Computed values

- BaMg₂O₃ (P-3m1): r²SCAN net moment 0.0 μB per atom
- pyrochlore Gd₂Hf₂O₇: Meep, on r2SCAN with the gap of HSE06 wire-grid extinction ratio at 193 nm 7.7 dB, wire-grid transmittance at 193 nm 53 %
- ordered ZrGe₀.₅Si₁.₅ (C222₁): r²SCAN shear modulus 98 GPa, Young's modulus 235 GPa
- G-phase Nb₆Ni₁₆Si₇: r2SCAN, from the optical spectrum plasma energy of the free electrons 1.78 eV
- TmAgTe₂ (P-3m1): HSE06 density 7.81 g/cm³, energy above competing phases 14 meV/atom [experimental value: TmAgTe2 (trigonal, CuScS2 type, P3m1): density = 7.93 g/cm³ (X-ray)]
- double perovskite LiLa₂MoO₆: r2SCAN+U with the gap of HSE06, with independent particles film's extinction coefficient k at 193 nm 0.88, film's refractive index n at 193 nm 2.39
- CaSeO3 (Pnma): r²SCAN lattice thermal conductivity along a at 300 K by the Boltzmann equation in r2SCAN 4.50 W/(m K), lattice thermal conductivity along b at 300 K by the Boltzmann equation in r2SCAN 5.24 W/(m K), lattice thermal conductivity along c at 300 K by the Boltzmann equation in r2SCAN 4.98 W/(m K), free path beyond which half of the heat is carried at 300 K by the Boltzmann equation in r2SCAN 20.3 nm, mean lattice thermal conductivity with one isotope of each element at 300 K by the Boltzmann equation in r2SCAN 4.98 W/(m K), share of the heat-carrying phonons' scattering that is by four-phonon collisions at 300 K by the Boltzmann equation in r2SCAN 6.1 %
- La₃RhPd (P2₁/c): r2SCAN, from the optical spectrum plasma energy of the free electrons 1.82 eV
- NaCl-type HgSe: r²SCAN energy of formation -0.1 eV per atom [experimental value: HgSe (F-43m): formation enthalpy = -59.5 kJ/mol, or -0.308 eV/atom (298 K)]
- Sr2Rh12Si7 (P-6), (10-10) surface: r²SCAN surface energy 1.8 J/m²
- Hf4NbGe4 (Pnma): r²SCAN bulk modulus 150 GPa
- TmBi₂O₄Cl (P4/mmm): r2SCAN+rVV10 density 8.85 g/cm³, energy above competing phases -74 meV/atom
- ErOI (P4/nmm): Boltzmann equation in r2SCAN+rVV10 share of the lattice thermal conductivity that is tunnelling between modes at 300 K by the Boltzmann equation in r2SCAN 1.54 %, ratio of the best direction's lattice thermal conductivity to the worst's at 300 K by the Boltzmann equation in r2SCAN 13.45, lattice thermal conductivity in its worst direction at 300 K by the Boltzmann equation in r2SCAN 0.68 W/(m K), mean width of the phonons, as a share of their frequency, at 300 K by the Boltzmann equation in r2SCAN 1.59 %, mean lattice thermal conductivity in r2SCAN with dispersion forces at 300 K 6.28 W/(m K)
- LaGdO2 (R-3m): r²SCAN shear modulus 79 GPa, Young's modulus 196 GPa
- TiSn2O6 (P42/mnm): HSE06 lattice thermal conductivity along a at 300 K by the Boltzmann equation in HSE06 17.16 W/(m K), lattice thermal conductivity along b at 300 K by the Boltzmann equation in HSE06 17.16 W/(m K), lattice thermal conductivity along c at 300 K by the Boltzmann equation in HSE06 20.95 W/(m K), free path beyond which half of the heat is carried at 300 K by the Boltzmann equation in HSE06 60.1 nm, mean lattice thermal conductivity with one isotope of each element at 300 K by the Boltzmann equation in HSE06 18.87 W/(m K), share of the heat-carrying phonons' scattering that is by four-phonon collisions at 300 K by the Boltzmann equation in HSE06 4.0 %
- Cu₂TiTe₃ (C2/m), (40-1) slab: r2SCAN+rVV10 surface energy 0.4 J/m²
- ordered ZnTe₀.₈S₀.₂ (P3m1): r2SCAN+rVV10 shear modulus 25 GPa, Young's modulus 66 GPa
- thortveitite-type Sc₂Ge₂O₇: HSE06 calculated band gap 6.3 eV
- Ag₂BeSnS₄ (I-4): DD-r2SCANH with spin-orbit coupling calculated band gap 2.4 eV
- Sc₃TiPd₄ (P4/mmm), (104) slab: r²SCAN work function 3.7 eV
- La4Cu2O (I4/mmm): r²SCAN mean ε2 of the transitions between bands from 800 to 2500 nm 28.1, mean absorption of a small sphere in water from 700 to 1350 nm 6.4 μm² per μm³, mean absorption of a small sphere in water from 400 to 700 nm 23.4 μm² per μm³
- FeNiAs (Pm): r2SCAN, by a search for non-collinear orders net moment with spins free to turn 0.00 μB per formula unit
- ordered PtSe₀.₂₅S₀.₇₅ (P-4m2): r²SCAN (remark: without LO-TO splitting) top optical phonon 460 cm⁻¹
- Ba2Ta5O9 (P4/mmm): r²SCAN shear modulus 127 GPa, Young's modulus 316 GPa
- Y₃CoO₆ (Cmc2₁): r²SCAN free path beyond which half of the heat is carried at 300 K by the Boltzmann equation in r2SCAN 33.6 nm, share of the heat-carrying phonons' scattering that is by four-phonon collisions at 300 K by the Boltzmann equation in r2SCAN 5.5 %
- Cu(ClO₃)₂ (P2₁): r2SCAN+U shear modulus 12 GPa, Young's modulus 31 GPa
- CaTi₂SnO₆ (Pmn2₁): r2SCAN+rVV10 density 4.98 g/cm³, energy above competing phases 90 meV/atom, cohesive energy 6.23 eV/atom
- Ti3Co4Ga (R-3m): r²SCAN density 7.28 g/cm³, energy above competing phases -5 meV/atom, cohesive energy 4.94 eV/atom, states at Fermi level 0.28 per eV per atom
- TeO₃ (R-3c), (01-12) slab: r2SCAN+rVV10 surface energy 1.6 J/m²
- La₂Ni₄ZnGe₃ (P4mm): r²SCAN density 7.62 g/cm³, energy above competing phases 45 meV/atom, cohesive energy 4.54 eV/atom, states at Fermi level 0.74 per eV per atom
- Ti₈C₃N₄ (C2/m): linear response in r2SCAN electron-phonon coupling λ 0.28
- Rb2InGe4As7 (Cm), (40-1) surface: r²SCAN surface energy 0.3 J/m²